substitutional Nb at the Ir site 3.5 Å below the Si-terminated IrSi(011) surface (shortest axis b, longest axis c) was studied in RPBE on rescaled rev-vdW-DF2 geometries (remark: the same calculation in rev-vdW-DF2 missed its lab check on pure metals), where its E_f(Nb_Ir) with respect to solid Nb and Ir equals 0.73 eV.

Within r2SCAN+rVV10, wurtzite AlN co-doped with Mg (8.33% of cation sites) and Ge (8.33% of cation sites) (zero stress, one Al40Mg4Ge4N48 SQS supercell, best unconstrained minimum-energy path found for switching 48 f.u.) (remark: not checked against measurements) is found to have a barrier height for polarization switching of 88.4 meV per formula unit.

Within DFT (r2SCAN), Mo at the coincidence interface of Ir(111) with Ta-terminated WC-type TaN(0001) (most stable site, one solute atom per 1.02 nm², matched at 16:13 surface cells, rotated by 13.9°, TaN strained by 2.7% and 2.7%) (remark: an idealized interface, with no sites tried inside the TaN) is found to have a d_min(Mo-Ir) at the Mo solute of 2.68 angstrom, a Bader charge of the Mo solute of 1.21 e and a V_Vor(Mo solute) of 14.1 Å3.

An In atom (with a share of the trapped electrons; neighbours O at 2.08, 2.14, 2.19, 2.29 and 2.43 Å; nearest metal Ga at 2.85 Å; 2.31 Å from the defect) at an O vacancy (charge 0; the missing O was bonded to 3 In and 1 Ga; nearest metals In at 1.5 Å, Ga at 1.8 Å, In at 2.3 Å, In at 2.4 Å and Zn at 3.0 Å) in amorphous oxide with a metal composition of In:Ga:Zn = 3:1:2 was studied in DFT (r2SCAN) (remark: such values missed their lab check, which had only other elements; a learned potential made the glass; it may ionize in a larger cell), where its C_Q (e²qQ/h) of ¹¹⁵In equals 241 MHz and its EFG asymmetry parameter η equals 0.42.

Within r2SCAN+rVV10, the band of the antisymmetric C-H stretch of CH3 bonded to O (4 modes per cell) at the reacting site after the step N-H* + SiPh(OMe)3 → N-SiPh(OMe)2* + MeOH on (0001) surface of β-Si3N4 bearing 6.0 NH2 and 6.0 NH per square nanometer (simulation cell of 1.5 nm²) (remark: not checked against measurements; the product may have lower forms) is found to have an infrared intensity I⊥ (per cell, field perpendicular to the surface plane) of 14 km/mol.

A Ti atom (bonded to 1 H at 1.82 Å and 3 N at 2.05 to 2.11 Å; bonded to the added H; in the electrode's outer plane that the polarization points towards) at interstitial H (1.8 Å into the orthorhombic Hf0.5Zr0.5O2 from the electrode's outer plane that the polarization points towards) in a stack of TiN(111)/orthorhombic Hf0.5Zr0.5O2/TiN(111) stack was studied in PBEsol ΔSCF on r2SCAN geometries (remark: atoms' shifts narrowly missed their lab check; one small model of the interface; the stack's own moments are left out), where its Fermi-level-referenced Ti 2p3/2 binding energy (calibrated with one measured line) equals 455.03 eV, its shift in the titanium 2p binding energy from its average in the interior of the electrode in the structure without the defect equals -0.53 eV, its initial-state contribution to the Ti 2p core-level shift relative to the mean line position inside the electrode without the defect equals -0.57 eV and its final-state contribution to the Ti 2p core-level shift relative to the mean line inside the electrode without the defect equals 0.04 eV.

Within PBEsol ΔSCF on r2SCAN+rVV10 geometries, a Si atom (bonded to 4 H, and to 2 O of the surface) of intact adsorbed SiH4 on hydroxyl-covered monoclinic ZrO2(-111) with a bridging OH density of 4.5 × 10¹⁴ cm⁻² (adsorbate coverage of 0.75 per nm²) (remark: its lab check passed, but had no case like this; a bond of the surface opens) is found to have a Si 2p3/2 binding energy (referenced to the vacuum level of the adsorbate-free surface, calibrated to one measured line) of 105.14 eV.

The complex formed by the Cr interstitial and a substitutional Au impurity in Si (total magnetic moment 2 μB for q = +1 and 3 μB for q = 0) was studied in DFT (r2SCAN) (remark: may be a broken-symmetry spin state; such values missed their lab check), where its energy released on relaxing charge state +1 from the equilibrium geometry of charge state 0 to its own equals 0.06 eV, its dimensionless Huang–Rhys coupling constant S for the defect relaxing in charge state +1 from its charge 0 geometry equals 2.2, its ħΩ (charge +1, +1/0 configuration coordinate) equals 27 meV, its energy released on relaxing charge state 0 from the equilibrium geometry of charge state +1 to its own equals 0.06 eV, its dimensionless Huang–Rhys coupling constant S for the defect relaxing in charge state 0 from its charge +1 geometry equals 2.2 and its ħΩ (charge 0, +1/0 configuration coordinate) equals 28 meV.

Within HSE06 ΔSCF on r2SCAN+rVV10 geometries, a surface O atom (bonded to H and 2 Zn; donating an H bond to O; 0.2 Å above the adsorbate-free surface's top heavy atom) beside the adsorbed product of the step OH* + HCOOH → O2CH* + H2O on hydroxyl-terminated wurtzite ZnO(0001) with bridging OH at a surface density of 5.6 nm⁻² (adsorbate coverage of 0.92 per nm²) (remark: the slab has an unscreened polarization field; the slab's own field lowers the top's lines by roughly 0.2 eV against the substrate's; the product may have lower forms) is found to have an O 1s binding energy (referenced to the vacuum level of the adsorbate-free surface, calibrated to one measured line) of 533.82 eV and an oxygen 1s core-electron binding energy shift (ΔCEBE) from the same level in the substrate of 0.71 eV.

a wurtzite-phase AlN (0001) layer between two grounded Ru (0001) contacts (8 cation planes thick, hcp Ru strained to fit the film, abrupt single-domain model, with 2/3 N added for each outermost cation at its top interface, polarized away from the top interface) was studied in LDA on r2SCAN+rVV10 geometries (remark: not checked against measurements; includes any change in the interface's reconstruction), where its energy relative to the stoichiometric interface (N2 reference at 0 K, uncorrected) equals -0.12 eV per N added.

the gas-phase dissociation BCpMe2⁺ → BMe2 + Cp⁺ was studied in ωB97M-V//ωB97X-D3(BJ) (remark: not checked against measurements), where its fragmentation energy at 0 K equals 4.02 eV.

the aqueous scission of the silicon–oxygen bond in SiF3-OSiH3 (a molecular model for SiO2) by H3PO4 in the presence of H3O⁺ (associative mechanism, 3 additional explicit waters, preformed etchant complex at 1 mol/L) was studied in ωB97M-V/C-PCM//B3LYP-D4 (remark: this method missed its lab check), where its Gibbs free energy of the reactant complex relative to the separated reactants at 25 °C equals 43.3 kJ/mol, its Gibbs energy of activation Δ‡G for TS1 measured from the isolated reactants (formation of the Si-O bond, 25 °C) equals 55.2 kJ/mol, its relative free energy ΔG of the adduct IM1 at 25 °C (separated reactants taken as zero) equals 41.3 kJ/mol, its relative free energy of the second transition structure (H transfer) at 25 °C, with the sum of the isolated reactants set to zero equals 59.6 kJ/mol, its ΔG of the second intermediate vs. separated reactants (adduct, 25 °C) equals 51.8 kJ/mol and its relative Gibbs energy of the post-reaction complex (25 °C, separated reactants as zero) equals 49.4 kJ/mol.

Within DFT (r2SCAN), GaSb:S (F-43m, N_S = 2.7×10²⁰ cm⁻³, 1.56% of Sb sites) (periodically repeated neutral impurity, at the pure host's r2SCAN+rVV10 lattice constants, SOC not included) (remark: the same calculation in HSE06 missed its lab check) is found to have a Burstein–Moss shift of the undoped host at the same electron concentration in the rigid-band approximation of 0.456 eV, a rigid-band electron optical effective mass of the undoped host at equal carrier density of 0.153 m₀ and an unscreened plasma frequency ħω_p (rigid-band model of the undoped host, same electron density) of 1.58 eV.

Within B3LYP-D4/C-PCM, the aqueous oxidation of the Ge-Ge bond of Ge(GeH3)3-GeH3 (a cluster model of germanium) by H2O2 with F⁻ (3 further explicit waters, etchant at 1 mol/L, its parts already together, one-step oxidation) (remark: this method missed its lab check; ωB97M-V's barriers for Ge and SiGe are far above those from measured etch rates) is found to have a ΔG(lower → upper point) at T = 25 °C using the barrier-determining pair from ωB97M-V of 150.1 kJ/mol.

A Ge atom (in GeH3O3; bonded to 2 H and O, and to O of the surface) of the adsorbed product of the step O-GeH3* + O3 → O-GeH2(OOOH)* (earlier: Ge2H6 binds at O-H and loses GeH3 as GeH4; GeH3 = germyl) on α-cristobalite SiO2(101) with 4.9 single silanols per nm² (coverage 0.61 per nm²) was studied in HSE06 ΔSCF on r2SCAN+rVV10 geometries (remark: not checked against measurements; a 3p hole stands in for the 3d one; the product may have lower forms), where its Ge 3d5/2 core-level shift with respect to Ge bound to 3 H and another Ge in gaseous Ge2H6 equals 1.36 eV.

Within hybrid DFT (HSE06), Al-site Pd in ordered In0.125Al0.875N [Cm] (ordered alloy, Wyckoff position 2a, coordinated by 4 N at an average distance of 1.91 Å) is found to have a spectral width of the emission at T = 300 K (e⁻ capture, initial q = 0) of 0.51 eV.

The reaction Ga(CH3)3(g) → Ga(CH3)2* + CH3* (dissociative adsorption; Ga(CH3)2 goes to the N atom and CH3 to the Ga atom) at two bonded surface atoms (bare Ga and bare N) on clean GaN(10-10) surface with one substitutional scandium atom at the nearest like top-layer site not directly bonded to the reacting site (surface supercell of 1.32 nm²) was studied in r2SCAN+rVV10 (remark: this method missed its lab check on barriers), where its transition-state energy relative to the adsorbed state equals 0.09 eV, its ETS − E(separated reactants) equals -1.96 eV and its reverse barrier equals 0.61 eV.

Within CCSD(T)//ωB97X-D3(BJ), the gas-phase dissociative ionization e⁻ + MoOCl(NEtMe) → MoCl(NEtMe) + O⁺ + 2 e⁻ (remark: not checked against measurements; some of this molecule's thresholds have a large triples correction; a ground state's spin is unsure) is found to have a thermochemical threshold Eth(0 K) of 20.14 eV.

An In atom (bonded to 6 O at 2.06 to 2.39 Å) in amorphous oxide with a metal composition of In:Ga:Zn = 4:1:1 (melt-quench model no. 7, without defects) was studied in r2SCAN with semicore states (remark: such values missed their lab check, which had only other elements; a learned potential made the glass; the sign means little, as η is near 1), where its C_Q (e²qQ/h) of ¹¹⁵In equals 153 MHz.

Os solute in TiN [Fm-3m] (element-rich limits at μi = μi(pure element) or where a vacancy formation energy reaches zero, other compounds neglected) was studied in PBEsol on r2SCAN geometries (remark: not checked against measurements), where its activation energy for interstitial diffusion at equilibrium under Ti-rich conditions, referenced to the most stable site equals 7.21 eV and its activation energy for interstitial diffusion at equilibrium under N-rich conditions, referenced to the most stable site equals 9.75 eV.

C2H4 adsorbate on a clean bixbyite Y2O3(111) slab (0.52 intact molecules per nm²) was studied in rev-vdW-DF2//r2SCAN+rVV10, where its adsorption energy E_ads (negative = exothermic) equals -0.52 eV.

Within DD-PBE0 on HSE06 geometries, the complex formed by Al-site Mg and Al-site C in sapphire (Al2O3) (charge +1, spin 1/2, about C1 symmetry, nucleus: Mg with 6 O at 1.94 to 2.27 Å, part of the defect, 1.96 Å from the atom with the most spin) (remark: the isotropic part lacks core polarization) is found to have a ²⁵Mg isotropic hyperfine coupling constant of 2.89 MHz and an anisotropic ²⁵Mg hyperfine coupling constant b (A∥ = a + 2b) of -0.33 MHz.

a near-interface N–H complex (N on the Si site) in Si3N4/Si(001) (2.1 Å deep in Si, measured from interface 1) was studied in hybrid DFT (HSE06) (remark: one site in one model), where its net magnetic moment (spin only) in charge state -2 equals 0.00 μB.

amorphous Co35Mo65 (melt-quenched, begun with parallel moments) was studied in r2SCAN on PBEsol geometries (remark: this functional tends to overestimate metals' moments; a learned potential made the glass), where its mean absolute magnetic moment per atom equals 0.36 μB and its maximum on-site moment magnitude equals 1.54 μB.

Hf-site W in polar orthorhombic HfO2 [Pca2_1] (total magnetic moment 1 μB for q = -3 and 0 μB for q = -4) was studied in DFT (r2SCAN) (remark: such barriers missed their lab check, and real ones can be far lower), where its classical activation energy for electron capture at charge -3, from the CC diagram equals 0.17 eV and its Marcus barrier for conduction-band electron capture by the -3 charge state equals 0.11 eV.

Within PBEsol on r2SCAN geometries, Ti-site Bi in TiSi2 [Cmcm] (element-rich limits at μi = μi(pure element) or where a vacancy formation energy reaches zero, other compounds neglected) (remark: not checked against measurements) is found to have a solution energy of Bi under Ti-rich conditions, relative to bulk Bi of 7.19 eV and a solution energy of Bi under Si-rich conditions, relative to bulk Bi of 5.17 eV.

Within DFT (r2SCAN), an O atom (bonded to 4 Zn; 3.16 Å from the defect) at an O vacancy holding one H (charge +1; as H on metal; the missing O was bonded to 4 Zn; nearest metals Zn at 1.9 Å, Zn at 2.0 Å, Zn at 2.1 Å, Zn at 2.1 Å and Zn at 3.5 Å) in a-InZnO (In:Zn = 1:5) (remark: such values missed their lab check; a learned potential made the glass) is found to have a C_Q (e²qQ/h) of ¹⁷O of -2.09 MHz and an EFG asymmetry parameter η of 0.33.

An In atom (neighbours O at 2.05, 2.17, 2.26 and 2.31 Å; H at 1.75 Å; nearest metal Ga at 2.92 Å; 1.75 Å from the defect) at an O vacancy holding one H (charge -1; as H on metal; the missing O was bonded to 2 In and 1 Ga; nearest metals Zn at 1.6 Å, Ga at 1.7 Å, In at 2.3 Å, In at 2.5 Å and In at 3.7 Å) in amorphous In-Ga-Zn oxide (In:Ga:Zn = 1:2:1) was studied in LAK on r2SCAN geometries (remark: such values missed their lab check, which had only other elements; a learned potential made the glass; metals trap two of the electrons, and in HSE06 such forms are almost never as stable as charge +1), where its C_Q (e²qQ/h) of ¹¹⁵In equals -409 MHz and its EFG asymmetry parameter η equals 0.70.

A surface Ge atom (bonded to 3 Ge, and to C of the adsorbate; 0.4 Å below the adsorbate-free surface's top heavy atom) beside intact adsorbed dicobalt hexacarbonyl tert-butylacetylene on bare Ge(100), with buckled dimers (p(2×2)) (coverage 0.78 per nm²) was studied in r2SCAN ΔSCF on r2SCAN+rVV10 geometries (remark: its lab check passed, but had no case like this; partly dissociated, with a bond stretched by over 18%; a 3p hole stands in for the 3d one), where its Ge 3d5/2 binding energy (referenced to the vacuum level of the adsorbate-free surface, calibrated to one measured line) equals 33.66 eV, its germanium 3d5/2 core-electron binding energy shift (ΔCEBE) from the same level in the substrate equals -0.14 eV, its Ge 3d5/2 CLS in the initial-state approximation, relative to the substrate peak equals -0.17 eV and its final-state term of ΔEB(Ge 3d5/2) relative to the substrate peak equals 0.03 eV.

Ir on N's site in Ta4N3 [I4/mmm] (vacancy-ordered rock-salt structure, the lowest of the inequivalent sites) was studied in PBEsol on r2SCAN geometries (remark: not checked against measurements), where its solution energy of Ir relative to bulk Ir and N2 equals 7.55 eV.

a single O atom inserted into amorphous Hf41Si11N48 (in one cell, at the highest saddle of the easiest endless path, with nearby atoms Si 1.69, Si 1.73, Hf 2.34 Å away) was studied in DFT (r2SCAN) (remark: a learned potential made the glass), where its Bader charge on O equals -1.71 e, its approximate partial volume of O equals 6.3 Å3 and its greatest distance moved by a host atom (one of the silicon atoms) equals 0.47 angstrom.

Within r2SCAN on HSE06 geometries, the complex formed by Ga-site Li and Ga-site Hf in monoclinic Ga2O3 (charge +1, spin 1, on the Ga site with 4 O at a mean 1.84 Å and the Ga site with 6 O at a mean 2.00 Å, about C1 symmetry, nucleus: Ga with 4 O at 1.82 to 1.89 Å, 3.55 Å from the atom with the most spin) is found to have a Voronoi atomic spin population ρ of -0.007 electrons.